First-principles data

According to harmonic transition-state theory on rev-vdW-DF2, *CHCHCCHCO → *CHCHCCHC + *O over Ir(100) (remark: this method missed its lab check on barriers) has a 200 °C forward rate constant, log10(k/s⁻¹) of 1.0, a 300 °C forward rate constant, log10(k/s⁻¹) of 2.9, a 400 °C forward rate constant, log10(k/s⁻¹) of 4.3 and a log10 of the reverse rate coefficient in s⁻¹ per surface site at 300 °C, for unit coverages of the reacting species of 5.0.
According to HSE06 on r2SCAN geometries, a Ga atom (neighbours O at 1.82, 1.86, 1.88 and 1.92 Å; nearest metal Zn at 2.94 Å; 3.13 Å from the defect) at interstitial H (charge +1; as a hydroxyl; nearest metals Ga at 2.4 Å, Zn at 2.6 Å, Ga at 2.6 Å, Zn at 3.1 Å and Ga at 3.1 Å) in amorphous gallium-zinc oxide (5:1 Ga:Zn) (remark: such values missed their lab check; a learned potential made the glass; includes a lasting rearrangement of the glass) has a gallium-71 quadrupolar coupling C_Q of -14.3 MHz and an EFG asymmetry parameter η of 0.80.
According to RPBE//r2SCAN+rVV10, the etch step (*Si)2(*SiH)Si(NH2) + HF(g) + HF(g) → (*Si)2(*SiH)SiF + HF(g) + NH3(g) (HF replacing NH2, with a second HF as the proton's relay) on Si(100)-(2×1), with one NH2 and one H on each dimer, and every NH2 on the same side of the row (1.18 nm² cell) (remark: r2SCAN+rVV10 missed its lab check on barriers; a higher saddle may lie on the way; the saddle covers only a later part of the step) has a forward barrier from the adsorbed state of 0.42 eV, an energy of the transition state with respect to the infinitely separated reactants of -0.52 eV and an effective activation energy E<sub>a</sub>,eff (largest rise from any state to any subsequent state, desorption included) of 0.42 eV.
At the rev-vdW-DF2 on r2SCAN+rVV10 geometries level, one Ti atom on a free-standing trigonal-prismatic (1H) MoTe<sub>2</sub> monolayer missing one Te atom from its upper face (remark: the same calculation in r2SCAN+rVV10 missed its lab check) shows a binding energy at the most stable site, relative to the free atom (positive = bound) of 5.83 eV, a transition-state energy relative to the isolated atom, for passage through the sheet of -1.85 eV, a most favourable site energy, adatom on the perfect sheet taken as zero of -3.87 eV and an energy difference between the penetration transition state and an adatom on the pristine sheet, positive if the transition state is higher of 0.11 eV.
At the r2SCAN level, a substitutional carbon atom complexed with a substitutional arsenic atom in Ge (germanium) (spin-polarized, total moment 1 μB at charge state 0 and 0 μB at charge state -1) (remark: the pair isn't bound at some charges; such energies were too low in their lab check) shows a vertical photoionization energy for electron emission from charge state -1 of 0.15 eV and a vertical photoluminescence energy for hole capture at charge -1 of 0.30 eV.
According to optB86b-vdW on r2SCAN geometries, Cr on Au's site in Au (Fm-3m) (remark: not checked against measurements) has a Cr defect formation energy (reference: elemental bulk Cr) of 0.19 eV.
According to LAK with a full core hole on r2SCAN geometries, an O atom (neighbours Ga at 1.87 Å (which has 5 O), In at 2.07 Å (6 O), In at 2.07 Å (5 O)) in amorphous indium-gallium oxide (2:1 In:Ga) (quenched sample no. 8, free of defects, convolved with a 1 eV broadening function, energies calibrated on the observed peak of ZnO) (remark: not checked against measurements; a learned potential made the glass) has an O K-edge σ<sub>abs</sub> at peak 1 of 3 of 1.05 Mb, an O K-edge XAS peak cross-section (peak 2 of 3) of 0.53 Mb and an O K-edge absorption cross section at the 3rd of 3 peaks of 0.49 Mb.
According to PBEsol ΔSCF on r2SCAN+rVV10 geometries, a surface Hf atom (bonded to 6 O, and to N of the adsorbate; 1.8 Å below the adsorbate-free surface's top heavy atom; one of 2 alike) beside the adsorbed product of the step O-Hf(NMe2)3* + O → O-Hf(NMe2)2(NMeCH2)* + OH (earlier: Hf(NMe2)4 binds at O-H and loses NMe2 as HNMe2) on hydroxylated monoclinic HfO<sub>2</sub>(-111) surface (2.3 terminal OH/nm², 2.3 bridging OH/nm²) (surface coverage 0.76 nm⁻²) (remark: its lab check passed, but had no case like this; the product may have lower forms; less sure for a transition metal in a compound) has a Hf 4f7/2 relative binding energy (substrate line set to zero) of -0.11 eV.
At the r2SCAN+rVV10 level, tantalum at the germanium position in Ge<sub>4</sub>SeS<sub>3</sub> (P-1) (ordered compound, not a random alloy, Wyckoff site 2i, 3 × S at d<sub>avg</sub> = 2.44 Å) (remark: the spin is unsure) shows an unpaired electron count at charge +3 of 0.0, an unpaired electron count at charge +2 of 1, an unpaired electron count at charge +1 of 2, an unpaired electron count at charge -2 of 1, a local magnetic moment on the Ta atom in charge state +2, within its PAW sphere of 0.61 Bohr magnetons and a local magnetic moment on the Ta atom in charge state +1, within its PAW sphere of 1.05 Bohr magnetons.
According to r2SCAN+rVV10, fluorinated anatase TiO2(101), with 5.2 terminal F and 5.2 bridging F per nm², after adsorbing 0.9 HF per nm² (simulation cell with a 1.16 nm² cross-section parallel to the surface) has a number of severed backbonds in the slab cell of 0.
According to r2SCAN, Os migration by the vacancy mechanism in Ti2CN (I41/amd) (an ordered alloy, on Ti's site, paired with a vacancy of Ti) (remark: not checked against measurements; activation energies built on it missed their lab check) has a migration energy along [100] of 4.21 eV, an upper-bound activation energy for migration in three dimensions of 4.45 eV and a highest saddle-point energy for solute jumps, relative to the most stable solute–vacancy pair of 3.83 eV.
According to HSE06 on r2SCAN geometries, an interstitial Pt solute atom in hydrogenated amorphous silicon carbonitride SiCN:H (39% H) (net charge -1, Fermi energy at midgap, cell average over ground-state sites) (remark: not checked against measurements; the glass is a bond-switching model) has a solution energy relative to an isolated Pt atom of -3.09 eV.
According to r2SCAN+rVV10, the reaction Si-H + HCl → Si-Cl + H2 of one molecule with one Si-H bond in Si-rich hydrogenated amorphous silicon nitride (a-SiN:H, 13 at.% H, Si<sub>52</sub>N<sub>56</sub>H<sub>16</sub> supercell) (cleavage of one 1.48 Å bond chosen for a low-lying transition state, between an attacked Si bonded to 1 H and 3 N and a leaving H bonded to 1 Si) (remark: this method missed its lab check on reaction energies; the glass is a bond-switching model) has an energy change on reaction (starting from the free gas and the empty glass, by-product lost to the gas phase, negative if energetically favoured) of -0.83 eV.
According to PBEsol, an atomic I adsorbate on the (0001)-oriented surface of Ru (ruthenium) (P6<sub>3</sub>/mmc) (iodine bonded to 3 terrace ruthenium atoms in an hcp hollow in the middle of the terrace, one adsorbate per 8.1 Å of step, for the close-packed B step with a triangular microfacet on unreconstructed vicinal (01-19), terraces of mean width 10.5 Å separated by alternating A and B steps) has a perpendicular distance d<sub>⊥</sub> above the bulk-terminated terrace of 2.12 angstrom and a d<sub>min</sub>(I-Ru) of 2.67 angstrom.
At the LAK on r2SCAN geometries level, a Ga atom (neighbours O at 1.87, 1.93, 2.00, 2.00 and 2.02 Å; nearest metal Ga at 2.77 Å; 2.17 Å from the defect) at an O vacancy (charge +2; the missing O was bonded to 1 In and 2 Ga; nearest metals In at 1.8 Å, Ga at 2.2 Å, Ga at 2.5 Å, In at 3.2 Å and Ga at 3.5 Å) in amorphous In-Ga-Zn-O (In:Ga:Zn = 1:4:1) (remark: such values missed their lab check; a learned potential made the glass; includes a lasting rearrangement of the glass) shows a gallium-71 quadrupolar coupling C_Q of 15.9 MHz and an EFG asymmetry parameter η of 0.53.
According to G0W0@ωB97X-D3(BJ)//ωB97X-D3(BJ), gaseous YCl2(OMe) (name: dichloro(methoxo)yttrium) (remark: not checked against measurements) has a binding energy of occupied level 13 counted down from the HOMO, degenerate levels counted once of 34.0 eV.